DFT (PBEsol) gives monoclinic Ca2 Mn1 O8 Ti2 (C2/m, No. 12) ((001) in-plane biaxial strain of -1%) a net spin moment of 0.2 μB/atom.
DFT (PBEsol) gives cubic Ba1 O6 Sr1 Ti2 (Fm-3m, No. 225) ((001)-plane biaxial strain: +1.5%, cell clamped out of plane) an E(ε) − E(0) of 6.964 meV per atom and a mean biaxial stress (tension positive) of 6.031 GPa.
r2SCAN meta-GGA gives trigonal Al2 In1 N4 Sc1 (P3m1, No. 156) (P = 3 GPa) a lowest optical-branch frequency at the BZ center (negative for an imaginary mode) of 84.98 1/cm and a mean clamped-ion dielectric constant of 5.308.
DFT-LDA predicts that tetragonal Be2 Ta3 (P4/mbm, No. 127) has an atomic volume of 14 A^3/atom.